Computed values

At the r²SCAN-L level, Al$_7$Pt$_4$Sn [No. 215] shows a mixing energy relative to PtSn$_2$ and PtAl$_2$ in the Fm$\bar{3}$m structure of 20.55 meV per atom. At the GGA-PBEsol level, AlPtSn [No. 216] shows a mixing energy relative to PtSn$_2$ and PtAl$_2$ in the Fm$\bar{3}$m structure of 10.37 meV per atom.